DFT results

According to r2SCAN+rVV10, initially bare Ag(111), after adsorbing 3.5 N per nm² (0.86 nm² cell) (remark: a rebuilt layer, which a real surface needn't reach; from a provisional projection) has an average back-bond ICOHP to Ag before surface modification (bonds that stay intact, surface Ag that receives 1 added N) of -0.61 eV and an average back-bond ICOHP to Ag after surface modification (unbroken bonds, surface Ag with 1 added N) of -0.59 eV.